We ran LAK on r²SCAN geometries on a Ga atom (bonded to 4 O; 3.70 Å from the defect) at interstitial H (charge -1; as H on metal; nearest metals Zn at 1.6 Å, Zn at 1.7 Å, In at 3.2 Å, In at 3.2 Å and Ga at 3.3 Å) in InGaZnO4 (amorphous) (remark: such values missed their lab check; a learned potential made the glass; usually not the lowest form at this charge) and found that its quadrupole coupling C_Q of ⁷¹Ga is 23.1 MHz.